* SbO2F in P21/c: r2SCAN+rVV10 net spin moment 0.00 Bohr magnetons per atom
* ScO2H in R-3m: DFT (PBE) E_form -2.55 eV/atom [experiment: ScO2H (orthorhombic): formation enthalpy -1093.3 kJ/mol (298 K)]
* Si2H4Cl3 in P1: r2SCAN+D4 volume 20.7 Å³ per atom
* Mg2BeN2 in Ibam: HSEsol theoretical Eg 4.66 eV